DFT results

| formula | space group | system | method | remark | result | observed |
|---|---|---|---|---|---|---|
| LiScPb2O6 | R3 | +0.8% uniaxial strain along [11-20] | GGA-PBEsol | - | wavenumber of the lowest-lying optical phonon at the Brillouin zone centre (negative if imaginary) 118.0 1/cm | - |
| CrB-type YGe | - | -3.6% uniaxial strain along [100], other dimensions held | GGA-PBEsol | - | density of states within about 0.2 eV of the Fermi energy 0.530 states/eV per atom; mean magnitude of the group velocity on the Fermi surface 4.354 10⁵ m/s; uniaxial stress (+ tensile, − compressive) -6.325 GPa | - |
| ZrTi₃C₄ | Pmmm | - | GGA-PBEsol | - | electrical resistivity at 300 K 17 micro-ohm cm | - |
| F | I4/m | at 0.5 GPa | rVV10 | - | average volume per atom 14 Å³ per atom | - |
| ZrTa₂W | P4/mmm | - | GGA-PBEsol | - | density of states within about 0.2 eV of the Fermi energy 1.288 states/eV per atom; mean magnitude of the group velocity on the Fermi surface 4.057 10⁵ m/s; isotropic shear modulus μ (Hill approximation) 33.80 GPa; isotropic Young's modulus in the Voigt–Reuss–Hill (VRH) scheme 95.28 GPa; stiffness matrix element C11 261.5 GPa; stiffness matrix element C12 156.3 GPa | - |
| KMgTeI | P3m1 | - | PET-OMAD-S (machine-learned potential) | - | average volume per atom 37 Å³ per atom | - |
| Ba2SrCa | F-43m | - | LAK | doubtful | mean magnitude of the group velocity on the Fermi surface 2.134 10⁵ m/s | - |
| GaIn₂As₂Sb | I4̄m2 | - | DFT-LDA | - | isotropic shear modulus μ (Hill approximation) 27.92 GPa; isotropic Young's modulus in the Voigt–Reuss–Hill (VRH) scheme 72.39 GPa; stiffness matrix element C11 101.1 GPa; stiffness matrix element C12 30.34 GPa; stiffness matrix element C13 46.54 GPa; stiffness matrix element C33 83.83 GPa | - |
| InAl2P3 | Imm2 | +1.2% biaxial strain in the (001) plane | M05 | - | calculated E_gap 3.2 eV | - |
| CdZn₃S₂Se₂ | P3m1 | - | LAK | - | average volume per atom 24 Å³ per atom | - |
| LaAgMg3In2 | P-4m2 | - | TM | - | average volume per atom 24 Å³ per atom | - |
| Al₃InP₃Sb | Pmm2 | - | rSCAN | doubtful: it includes the strain energy of another functional's geometry | enthalpy of mixing ΔH_mix from the Pmm2 end members In₄P₃Sb and Al₄P₃Sb 6.406 meV per atom | - |
| MgSiO₃ | R32 | at 6 GPa | PET-OMAD-S (machine-learned potential) | - | κl,avg (300 K) 20.08 W m-1 K-1; κL perpendicular to c at room temperature 17.40 W m-1 K-1; κph ∥ c at room temperature 25.43 W m-1 K-1; isotropic average of the lattice thermal conductivity tensor at room temperature in the absence of isotopic disorder 20.34 W m-1 K-1 | MgSiO3 (enstatite, Pbca) at ambient pressure: thermal conductivity 4.34 W/(m K) (293 K), thermal conductivity 4.47 W/(m K) (293 K) |
| Sc₄AsSe₃ | Cmmm | - | vdW-DF2 | - | compression modulus 70 GPa | - |
| SnZrSSe₃ | P3m1 | - | r²SCAN+D3(BJ) | - | enthalpy of formation -1.0 eV per atom | - |
| FeCo4Mn | P6/mmm | -1.2% uniaxial strain along [0001] | SevenNet-0 (machine-learned potential) | - | average volume per atom 11 Å³ per atom | - |
| Na₃ScO₃ | Pm3̄m | - | r²SCAN | - | average volume per atom 13 Å³ per atom | - |
| AgBS2 | I-42d | - | GGA-PBEsol | - | stiffness matrix element C33 116.2 GPa; stiffness matrix element C44 11.19 GPa; highest zone-center phonon frequency of the computed cell 648.2 1/cm; Poisson's ratio (Hill) 0.404; polycrystalline longitudinal elastic wave velocity vl 5.260 km s⁻¹; transverse acoustic velocity vT in polycrystalline form 2.108 km s⁻¹ | - |
| Cu2TiAs2 | P-3m1 | - | MACE-MPA-0 (machine-learned potential) | - | enthalpy of formation -0.3 eV per atom | - |
| NiCu₂Sn₄ | C2/m | - | HSE | - | compression modulus 86 GPa | - |
| Hf₂Zr₂S₃Se₅ | P3m1 | - | rev-vdW-DF2 | - | average volume per atom 24 Å³ per atom | - |
| Ga₃PAs₂ | I4̄m2 | +1.2% biaxial strain in the (001) plane | vdW-DF-cx | - | average volume per atom 23 Å³ per atom | - |
| Ge3Pb5 | R3m | - | GGA-PBEsol | - | calculated E_gap 0.0 eV | - |
| SrAlF6 | Fm-3m | - | GGA-PBEsol | - | calculated E_gap 0.0 eV | - |
| BeCu2SiS4 | I-42m | +1% biaxial strain in the (100) plane | r²SCAN+D4 | - | wavenumber of the lowest-lying optical phonon at the Brillouin zone centre (negative if imaginary) 110.0 1/cm; relative permittivity εr (electronic contribution, averaged over directions) 6.598; n∞ (orientational average) 2.569 | - |
| RbTlO | R3m | - | r²SCAN+D3(BJ)-ATM | - | average volume per atom 24 Å³ per atom | - |
| GdVO4 | P4/nbm | -3% uniaxial strain along [110], other dimensions held | MACE-MPA-0+D3(BJ) (machine-learned potential) | - | strain energy per atom 7.049 meV per atom; uniaxial stress (+ tensile, − compressive) -6.281 GPa | - |
| Mg₂Si₂P₃Bi | C2 | - | r²SCAN+D4 | doubtful | static εr 12 | - |
| YPt2Sn | Fm-3m | - | AM05 | - | average volume per atom 19 Å³ per atom | - |
| Mg₂SiO₄ | Fd3̄m | -3.6% biaxial strain in the (001) plane | AM05 | - | static εr 8 | unstrained Mg2SiO4 (forsterite, Pnma): static permittivity 6.22 (298 K) |
| RaAl₂Br₆ | R3 | - | HSEsol | - | calculated minimum direct band gap 4.414 eV | - |
| Ba3GeN | Pm-3m | on the lattice of Ba3SnN | DFT-LDA | - | density of states within about 0.2 eV of the Fermi energy 1.438 states/eV per atom | - |